Calculated properties

formula & space group & theory & calculated band gap [eV] \\
\hline
hexagonal BaCaSi & P-62m & DFT-HSE06 & 0.00 \\